Calculated properties

1. amorphous InGaZnO4 of low density (4.75 g/cm³), O atom (neighbours Ga at 1.82 Å (which has 4 O), Zn at 1.94 Å (4 O), In at 2.16 Å (3 O); 3.03 Å from the defect) at an O vacancy (charge +1; the missing O was bonded to 2 In and 1 Zn; nearest metals In at 2.1 Å, Zn at 2.4 Å, Zn at 2.8 Å, Zn at 3.7 Å and Ga at 4.0 Å): HSE06 on r2SCAN geometries (remark: a learned potential made the glass; this form is never the stable one in HSE06) integrated s spin density within the atom's PAW sphere 0.011 electrons, np↑ − np↓ within the atomic PAW sphere 0.063 electrons
2. amorphous gallium zinc oxide with an atomic Ga:Zn ratio of 2:1, H atom (neighbours Ga at 1.63 Å (which has 4 O), Zn at 1.74 Å (3 O); nearest O at 2.62 and 2.67 Å) at an O vacancy holding one H (charge 0; as H on metal; the missing O was bonded to 2 Ga and 1 Zn; nearest metals Ga at 1.6 Å, Zn at 1.8 Å, Ga at 3.0 Å, Zn at 3.3 Å and Ga at 3.4 Å): r2SCAN (remark: a learned potential made the glass; this form is never the stable one in HSE06) integrated s spin density within the atom's PAW sphere 0.000 electrons